r²SCAN gives an In atom (bonded to 6 O; 3.86 Å from the defect) at an O vacancy holding two H (charge 0; as two H on metals; the missing O was bonded to 2 Ga and 1 Zn; nearest metals Ga at 1.9 Å, Zn at 2.1 Å, Ga at 2.5 Å, Ga at 3.1 Å and Zn at 3.4 Å) in amorphous-phase InGaZnO4 (remark: such values missed their lab check, which had only other elements; a learned potential made the glass; the sign means little, as η is near 1) a ¹¹⁵In nuclear quadrupole coupling constant (C_Q) of 205 MHz and a η (EFG) of 0.97.